{"compound": "intermetallic MgNi₄Al₃", "space_group": "R3̄m, rhombohedral", "method": "r²SCAN", "modulus of rigidity (G) [GPa]": 74, "elastic modulus [GPa]": 190}